Relaxed structures from a DFT study of C2H4 adsorbed on Ge(100)-(2×1), with one H on each dimer atom

They can include metastable forms and reference structures, such as a clean host or a free molecule. Learned potentials proposed many of the starting structures, and made any amorphous part.

A slab (C2Ge56H28), relaxed in r2SCAN+rVV10 with the first 32 atoms held:
86
Lattice="11.3135 0 0 0 11.3135 0 0 0 32" pbc="T T F"
H 3.677 0.849 5.007
H 9.331 0.846 5
H 4.808 1.98 5.007
H 10.467 1.982 5
H 0.846 3.674 5
H 6.505 3.677 5.007
H 1.982 4.811 5
H 7.637 4.808 5.007
H 3.674 6.503 5
H 9.334 6.505 5.007
H 4.811 7.639 5
H 10.465 7.637 5.007
H 0.849 9.334 5.007
H 6.503 9.331 5
H 1.98 10.465 5.007
H 7.639 10.467 5
Ge 2.828 0 5.937
Ge 8.485 0 5.937
Ge 0 2.828 5.937
Ge 5.657 2.828 5.937
Ge 2.828 5.657 5.937
Ge 8.485 5.657 5.937
Ge 0 8.485 5.937
Ge 5.657 8.485 5.937
Ge 1.414 1.414 7.352
Ge 7.071 1.414 7.352
Ge 4.243 4.243 7.352
Ge 9.899 4.243 7.352
Ge 1.414 7.071 7.352
Ge 7.071 7.071 7.352
Ge 4.243 9.899 7.352
Ge 9.899 9.899 7.352
Ge 11.292 0.022 8.758
Ge 8.507 2.807 8.758
Ge 2.807 2.85 8.757
Ge 0.022 5.635 8.758
Ge 5.635 5.68 8.758
Ge 2.851 8.463 8.758
Ge 8.462 8.507 8.758
Ge 5.679 11.29 8.758
Ge 4.242 1.413 10.083
Ge 7.071 4.244 10.083
Ge 9.899 7.071 10.083
Ge 1.415 9.899 10.083
Ge 9.899 1.414 10.253
Ge 1.415 4.243 10.253
Ge 4.244 7.072 10.255
Ge 7.069 9.897 10.255
Ge 2.829 -0.001 11.446
Ge 5.657 2.828 11.442
Ge 8.485 5.658 11.446
Ge 0 8.485 11.442
Ge 0.001 2.829 11.71
Ge 2.829 5.658 11.713
Ge 5.656 8.484 11.72
Ge 8.484 11.312 11.711
Ge 1.496 1.333 13
Ge 6.987 1.495 12.998
Ge 4.327 4.16 13
Ge 9.819 4.325 13
Ge 7.155 6.986 13.01
Ge 1.332 7.155 13.001
Ge 9.98 9.815 12.998
Ge 4.158 9.983 13.01
Ge 5.125 0.537 14.263
Ge 3.359 2.3 14.259
Ge 7.958 3.354 14.256
Ge 6.193 5.116 14.262
Ge 10.784 6.187 14.259
Ge 9.022 7.954 14.263
Ge 2.288 9.021 14.263
Ge 0.525 10.786 14.256
H 5.708 8.515 15.607
H 5.503 0.168 15.707
H 2.982 2.678 15.702
H 8.334 2.975 15.699
H 5.82 5.475 15.709
H 11.163 5.81 15.701
H 8.654 8.332 15.707
H 2.647 8.649 15.71
H 0.146 11.162 15.699
C 5.515 8.338 16.661
H 4.768 7.59 16.896
H 6.907 9.752 17.367
C 6.16 9.004 17.607
H 5.967 8.827 18.659

A slab (C2Ge56H28), relaxed in r2SCAN+rVV10 with the first 32 atoms held:
86
Lattice="11.3135 0 0 0 11.3135 0 0 0 32" pbc="T T F"
H 3.677 0.849 5.007
H 9.331 0.846 5
H 4.808 1.98 5.007
H 10.467 1.982 5
H 0.846 3.674 5
H 6.505 3.677 5.007
H 1.982 4.811 5
H 7.637 4.808 5.007
H 3.674 6.503 5
H 9.334 6.505 5.007
H 4.811 7.639 5
H 10.465 7.637 5.007
H 0.849 9.334 5.007
H 6.503 9.331 5
H 1.98 10.465 5.007
H 7.639 10.467 5
Ge 2.828 0 5.937
Ge 8.485 0 5.937
Ge 0 2.828 5.937
Ge 5.657 2.828 5.937
Ge 2.828 5.657 5.937
Ge 8.485 5.657 5.937
Ge 0 8.485 5.937
Ge 5.657 8.485 5.937
Ge 1.414 1.414 7.352
Ge 7.071 1.414 7.352
Ge 4.243 4.243 7.352
Ge 9.899 4.243 7.352
Ge 1.414 7.071 7.352
Ge 7.071 7.071 7.352
Ge 4.243 9.899 7.352
Ge 9.899 9.899 7.352
Ge 11.291 0.023 8.758
Ge 8.508 2.806 8.758
Ge 2.806 2.85 8.758
Ge 0.022 5.634 8.758
Ge 5.636 5.679 8.758
Ge 2.851 8.464 8.758
Ge 8.463 8.506 8.758
Ge 5.678 11.291 8.758
Ge 4.241 1.414 10.083
Ge 7.073 4.243 10.083
Ge 9.899 7.069 10.083
Ge 1.415 9.901 10.083
Ge 9.9 1.415 10.255
Ge 1.413 4.241 10.255
Ge 4.243 7.071 10.253
Ge 7.071 9.899 10.253
Ge 2.827 0.002 11.448
Ge 5.657 2.828 11.441
Ge 8.487 5.655 11.447
Ge 0 8.485 11.441
Ge 8.486 0 11.711
Ge 0.001 2.828 11.719
Ge 2.828 5.656 11.711
Ge 5.657 8.485 11.713
Ge 1.497 1.331 13.012
Ge 6.988 1.497 12.998
Ge 4.326 4.159 12.996
Ge 9.817 4.325 13.01
Ge 7.153 6.989 13.002
Ge 1.331 7.154 12.998
Ge 9.983 9.816 12.997
Ge 4.16 9.982 13.002
Ge 5.127 0.532 14.258
Ge 3.365 2.3 14.261
Ge 7.949 3.358 14.261
Ge 6.186 5.125 14.258
Ge 10.784 6.193 14.262
Ge 9.017 7.956 14.258
Ge 2.296 9.015 14.259
Ge 0.528 10.776 14.263
H 5.506 0.157 15.701
H 3.002 2.689 15.702
H 0.068 2.774 15.739
H 8.311 2.973 15.705
H 5.807 5.5 15.701
H 11.168 5.83 15.706
H 8.642 8.334 15.701
H 2.672 8.635 15.701
H 0.141 11.141 15.705
C 11.259 2.894 16.812
H 10.516 3.613 17.136
H 1.41 1.478 17.35
C 0.667 2.197 17.677
H 0.544 2.318 18.747

A slab (C2Ge56H28), relaxed in r2SCAN+rVV10 with the first 32 atoms held:
86
Lattice="11.3135 0 0 0 11.3135 0 0 0 32" pbc="T T F"
H 3.677 0.849 5.007
H 9.331 0.846 5
H 4.808 1.98 5.007
H 10.467 1.982 5
H 0.846 3.674 5
H 6.505 3.677 5.007
H 1.982 4.811 5
H 7.637 4.808 5.007
H 3.674 6.503 5
H 9.334 6.505 5.007
H 4.811 7.639 5
H 10.465 7.637 5.007
H 0.849 9.334 5.007
H 6.503 9.331 5
H 1.98 10.465 5.007
H 7.639 10.467 5
Ge 2.828 0 5.937
Ge 8.485 0 5.937
Ge 0 2.828 5.937
Ge 5.657 2.828 5.937
Ge 2.828 5.657 5.937
Ge 8.485 5.657 5.937
Ge 0 8.485 5.937
Ge 5.657 8.485 5.937
Ge 1.414 1.414 7.352
Ge 7.071 1.414 7.352
Ge 4.243 4.243 7.352
Ge 9.899 4.243 7.352
Ge 1.414 7.071 7.352
Ge 7.071 7.071 7.352
Ge 4.243 9.899 7.352
Ge 9.899 9.899 7.352
Ge 11.292 0.022 8.758
Ge 2.806 2.849 8.758
Ge 8.507 2.807 8.758
Ge 0.021 5.635 8.758
Ge 5.635 5.681 8.758
Ge 2.852 8.463 8.758
Ge 8.461 8.507 8.758
Ge 5.679 11.29 8.758
Ge 4.242 1.411 10.083
Ge 7.071 4.245 10.082
Ge 9.896 7.07 10.083
Ge 1.417 9.9 10.083
Ge 9.898 1.414 10.252
Ge 1.414 4.242 10.252
Ge 4.245 7.074 10.255
Ge 7.068 9.897 10.256
Ge 5.657 2.828 11.439
Ge 8.482 5.659 11.449
Ge 0 8.485 11.438
Ge 2.831 11.311 11.45
Ge 8.483 -0.001 11.71
Ge -0.001 2.828 11.71
Ge 2.83 5.657 11.709
Ge 5.657 8.485 11.724
Ge 1.495 1.333 13
Ge 6.987 1.497 12.996
Ge 4.328 4.161 12.995
Ge 9.816 4.322 13
Ge 7.151 6.985 13.017
Ge 1.332 7.153 12.994
Ge 9.982 9.816 12.994
Ge 4.161 9.982 13.018
Ge 5.123 0.545 14.262
Ge 3.356 2.305 14.254
Ge 7.954 3.356 14.257
Ge 6.185 5.116 14.267
Ge 10.788 6.184 14.254
Ge 9.028 7.951 14.257
Ge 2.287 9.015 14.261
Ge 0.527 10.784 14.256
H 5.508 0.196 15.709
H 2.982 2.683 15.698
H 8.332 2.973 15.699
H 5.798 5.472 15.709
H 11.166 5.811 15.698
H 8.682 8.341 15.704
H 2.635 8.626 15.707
H 0.147 11.159 15.699
H 6.204 8.883 15.76
C 5.708 8.65 16.698
H 4.767 9.153 16.885
H 7.173 7.298 17.375
C 6.231 7.798 17.567
H 5.737 7.567 18.504

A slab (C2Ge56H28), relaxed in r2SCAN+rVV10 with the first 32 atoms held:
86
Lattice="11.3135 0 0 0 11.3135 0 0 0 32" pbc="T T F"
H 3.677 0.849 5.007
H 9.331 0.846 5
H 4.808 1.98 5.007
H 10.467 1.982 5
H 0.846 3.674 5
H 6.505 3.677 5.007
H 1.982 4.811 5
H 7.637 4.808 5.007
H 3.674 6.503 5
H 9.334 6.505 5.007
H 4.811 7.639 5
H 10.465 7.637 5.007
H 0.849 9.334 5.007
H 6.503 9.331 5
H 1.98 10.465 5.007
H 7.639 10.467 5
Ge 2.828 0 5.937
Ge 8.485 0 5.937
Ge 0 2.828 5.937
Ge 5.657 2.828 5.937
Ge 2.828 5.657 5.937
Ge 8.485 5.657 5.937
Ge 0 8.485 5.937
Ge 5.657 8.485 5.937
Ge 1.414 1.414 7.352
Ge 7.071 1.414 7.352
Ge 4.243 4.243 7.352
Ge 9.899 4.243 7.352
Ge 1.414 7.071 7.352
Ge 7.071 7.071 7.352
Ge 4.243 9.899 7.352
Ge 9.899 9.899 7.352
Ge 11.291 0.023 8.758
Ge 8.508 2.807 8.758
Ge 2.806 2.851 8.758
Ge 0.022 5.634 8.758
Ge 5.635 5.679 8.758
Ge 2.85 8.463 8.758
Ge 8.463 8.507 8.758
Ge 5.678 11.291 8.758
Ge 4.242 1.414 10.083
Ge 7.072 4.243 10.082
Ge 9.899 7.07 10.083
Ge 1.415 9.9 10.082
Ge 9.902 1.417 10.255
Ge 1.413 4.242 10.255
Ge 4.242 7.07 10.253
Ge 7.071 9.9 10.253
Ge 2.828 0.001 11.446
Ge 5.657 2.829 11.441
Ge 8.486 5.656 11.446
Ge 0 8.486 11.442
Ge 8.487 0.002 11.71
Ge 0.001 2.829 11.721
Ge 2.827 5.656 11.713
Ge 5.656 8.484 11.71
Ge 1.499 1.33 13.01
Ge 6.991 1.498 12.997
Ge 4.326 4.158 13
Ge 9.815 4.327 13.011
Ge 7.152 6.989 12.999
Ge 1.33 7.154 13
Ge 9.984 9.819 12.997
Ge 4.161 9.98 12.999
Ge 5.133 0.527 14.255
Ge 3.371 2.292 14.262
Ge 7.948 3.36 14.264
Ge 6.186 5.127 14.258
Ge 10.777 6.199 14.262
Ge 9.012 7.961 14.255
Ge 2.298 9.014 14.259
Ge 0.532 10.777 14.263
H 11.265 2.767 15.574
H 5.511 0.151 15.698
H 3.016 2.663 15.71
H 8.316 2.981 15.707
H 5.807 5.504 15.701
H 11.148 5.844 15.71
H 8.636 8.339 15.698
H 2.675 8.636 15.701
H 0.153 11.144 15.707
C 0.161 2.988 16.617
H 0.912 3.744 16.808
H 10.092 1.607 17.402
C 10.843 2.363 17.6
H 11.053 2.584 18.64

A slab (C2Ge56H28), relaxed in r2SCAN+rVV10 with the first 32 atoms held:
86
Lattice="11.3135 0 0 0 11.3135 0 0 0 32" pbc="T T F"
H 3.677 0.849 5.007
H 9.331 0.846 5
H 4.808 1.98 5.007
H 10.467 1.982 5
H 0.846 3.674 5
H 6.505 3.677 5.007
H 1.982 4.811 5
H 7.637 4.808 5.007
H 3.674 6.503 5
H 9.334 6.505 5.007
H 4.811 7.639 5
H 10.465 7.637 5.007
H 0.849 9.334 5.007
H 6.503 9.331 5
H 1.98 10.465 5.007
H 7.639 10.467 5
Ge 2.828 0 5.937
Ge 8.485 0 5.937
Ge 0 2.828 5.937
Ge 5.657 2.828 5.937
Ge 2.828 5.657 5.937
Ge 8.485 5.657 5.937
Ge 0 8.485 5.937
Ge 5.657 8.485 5.937
Ge 1.414 1.414 7.352
Ge 7.071 1.414 7.352
Ge 4.243 4.243 7.352
Ge 9.899 4.243 7.352
Ge 1.414 7.071 7.352
Ge 7.071 7.071 7.352
Ge 4.243 9.899 7.352
Ge 9.899 9.899 7.352
Ge 11.291 0.023 8.758
Ge 8.507 2.809 8.758
Ge 2.805 2.851 8.757
Ge 0.018 5.636 8.759
Ge 5.635 5.679 8.759
Ge 2.853 8.462 8.756
Ge 8.463 8.507 8.759
Ge 5.679 11.289 8.757
Ge 4.243 1.413 10.079
Ge 7.072 4.246 10.086
Ge 9.892 7.068 10.09
Ge 1.417 9.899 10.078
Ge 9.899 1.417 10.253
Ge 1.411 4.243 10.251
Ge 4.245 7.072 10.255
Ge 7.071 9.898 10.255
Ge 2.828 0.001 11.442
Ge 5.66 2.823 11.438
Ge 0.006 8.483 11.437
Ge 8.475 5.662 11.463
Ge 8.485 0.003 11.71
Ge 11.311 2.832 11.715
Ge 2.829 5.654 11.707
Ge 5.661 8.484 11.72
Ge 1.497 1.334 12.999
Ge 6.992 1.5 13.003
Ge 4.333 4.161 12.985
Ge 9.814 4.325 13.011
Ge 7.14 6.987 13.035
Ge 1.335 7.152 12.998
Ge 9.99 9.82 12.986
Ge 4.161 9.985 12.999
Ge 3.361 2.303 14.249
Ge 5.125 0.536 14.257
Ge 7.943 3.369 14.265
Ge 6.158 5.125 14.299
Ge 10.784 6.192 14.261
Ge 9.029 7.967 14.254
Ge 2.298 9.018 14.256
Ge 0.532 10.783 14.255
H 5.498 0.16 15.703
H 2.983 2.679 15.694
H 8.326 2.973 15.705
H 11.161 5.823 15.707
H 8.701 8.385 15.697
H 2.674 8.641 15.701
H 0.15 11.155 15.699
C 5.576 5.514 16.149
H 4.682 6.139 16.071
H 5.261 4.554 16.568
H 6.898 7.165 16.627
H 7.565 5.585 17.028
C 6.645 6.175 17.006
H 6.304 6.293 18.038

A slab (C2Ge56H28), relaxed in r2SCAN+rVV10 with the first 32 atoms held:
86
Lattice="11.3135 0 0 0 11.3135 0 0 0 32" pbc="T T F"
H 3.677 0.849 5.007
H 9.331 0.846 5
H 4.808 1.98 5.007
H 10.467 1.982 5
H 0.846 3.674 5
H 6.505 3.677 5.007
H 1.982 4.811 5
H 7.637 4.808 5.007
H 3.674 6.503 5
H 9.334 6.505 5.007
H 4.811 7.639 5
H 10.465 7.637 5.007
H 0.849 9.334 5.007
H 6.503 9.331 5
H 1.98 10.465 5.007
H 7.639 10.467 5
Ge 2.828 0 5.937
Ge 8.485 0 5.937
Ge 0 2.828 5.937
Ge 5.657 2.828 5.937
Ge 2.828 5.657 5.937
Ge 8.485 5.657 5.937
Ge 0 8.485 5.937
Ge 5.657 8.485 5.937
Ge 1.414 1.414 7.352
Ge 7.071 1.414 7.352
Ge 4.243 4.243 7.352
Ge 9.899 4.243 7.352
Ge 1.414 7.071 7.352
Ge 7.071 7.071 7.352
Ge 4.243 9.899 7.352
Ge 9.899 9.899 7.352
Ge 11.291 0.023 8.758
Ge 8.507 2.809 8.758
Ge 2.806 2.851 8.757
Ge 0.018 5.636 8.759
Ge 5.635 5.679 8.759
Ge 2.854 8.462 8.757
Ge 8.463 8.506 8.759
Ge 5.679 11.289 8.757
Ge 4.244 1.413 10.079
Ge 7.072 4.246 10.086
Ge 9.893 7.068 10.089
Ge 1.417 9.899 10.078
Ge 9.899 1.417 10.252
Ge 1.412 4.243 10.251
Ge 4.245 7.072 10.255
Ge 7.071 9.898 10.255
Ge 2.829 0.001 11.441
Ge 5.659 2.824 11.439
Ge 0.006 8.483 11.437
Ge 8.476 5.661 11.462
Ge 8.485 0.002 11.709
Ge 11.312 2.832 11.715
Ge 2.829 5.654 11.708
Ge 5.661 8.482 11.72
Ge 1.498 1.333 12.999
Ge 6.992 1.499 13.001
Ge 4.334 4.162 12.989
Ge 9.815 4.325 13.011
Ge 7.142 6.984 13.034
Ge 1.335 7.152 12.999
Ge 9.99 9.82 12.985
Ge 4.162 9.984 12.999
Ge 5.126 0.535 14.257
Ge 3.363 2.303 14.25
Ge 7.946 3.365 14.264
Ge 6.163 5.123 14.302
Ge 10.784 6.192 14.262
Ge 9.028 7.968 14.252
Ge 2.298 9.018 14.256
Ge 0.532 10.783 14.255
H 5.5 0.159 15.702
H 2.983 2.676 15.695
H 8.332 2.963 15.701
H 11.161 5.823 15.708
H 8.696 8.389 15.694
H 2.674 8.642 15.701
H 0.15 11.155 15.698
H 4.772 6.234 16.085
C 5.598 5.52 16.155
H 5.184 4.587 16.547
H 7.088 7.009 16.678
C 6.719 6.048 17.038
H 7.567 5.359 17.066
H 6.376 6.19 18.066

A slab (C2Ge56H28), relaxed in r2SCAN+rVV10 with the first 32 atoms held:
86
Lattice="11.3135 0 0 0 11.3135 0 0 0 32" pbc="T T F"
H 3.677 0.849 5.007
H 9.331 0.846 5
H 4.808 1.98 5.007
H 10.467 1.982 5
H 0.846 3.674 5
H 6.505 3.677 5.007
H 1.982 4.811 5
H 7.637 4.808 5.007
H 3.674 6.503 5
H 9.334 6.505 5.007
H 4.811 7.639 5
H 10.465 7.637 5.007
H 0.849 9.334 5.007
H 6.503 9.331 5
H 1.98 10.465 5.007
H 7.639 10.467 5
Ge 2.828 0 5.937
Ge 8.485 0 5.937
Ge 0 2.828 5.937
Ge 5.657 2.828 5.937
Ge 2.828 5.657 5.937
Ge 8.485 5.657 5.937
Ge 0 8.485 5.937
Ge 5.657 8.485 5.937
Ge 1.414 1.414 7.352
Ge 7.071 1.414 7.352
Ge 4.243 4.243 7.352
Ge 9.899 4.243 7.352
Ge 1.414 7.071 7.352
Ge 7.071 7.071 7.352
Ge 4.243 9.899 7.352
Ge 9.899 9.899 7.352
Ge 11.29 0.022 8.758
Ge 8.505 2.807 8.758
Ge 2.807 2.85 8.758
Ge 0.024 5.634 8.757
Ge 5.635 5.678 8.759
Ge 2.851 8.46 8.757
Ge 8.463 8.508 8.757
Ge 5.678 11.295 8.759
Ge 4.246 1.421 10.089
Ge 7.068 4.241 10.086
Ge 9.901 7.07 10.079
Ge 1.415 9.897 10.079
Ge 9.897 1.414 10.252
Ge 1.417 4.243 10.254
Ge 4.242 7.069 10.255
Ge 7.07 9.902 10.252
Ge 8.489 5.655 11.439
Ge 0 8.485 11.441
Ge 2.831 11.308 11.437
Ge 5.654 2.837 11.461
Ge 8.482 0.002 11.714
Ge 11.312 2.829 11.708
Ge 2.832 5.652 11.72
Ge 5.66 8.485 11.709
Ge 1.494 1.325 12.986
Ge 6.99 1.499 13.01
Ge 4.331 4.172 13.032
Ge 9.816 4.323 12.999
Ge 7.151 6.98 12.989
Ge 1.33 7.153 12.999
Ge 9.981 9.816 12.998
Ge 4.162 9.98 12.999
Ge 9.012 7.952 14.25
Ge 5.122 0.531 14.262
Ge 3.347 2.288 14.252
Ge 7.951 3.368 14.262
Ge 6.192 5.15 14.303
Ge 10.779 6.188 14.257
Ge 2.296 9.017 14.256
Ge 0.53 10.782 14.255
H 5.492 0.154 15.708
H 2.929 2.625 15.694
H 8.357 2.979 15.698
H 11.155 5.813 15.702
H 8.64 8.331 15.695
H 2.672 8.64 15.701
H 0.158 11.164 15.698
H 5.023 6.491 16.087
C 5.79 5.715 16.155
H 6.7 6.194 16.525
H 4.419 4.127 16.719
H 6.105 3.783 17.102
C 5.353 4.575 17.063
H 5.191 4.927 18.085
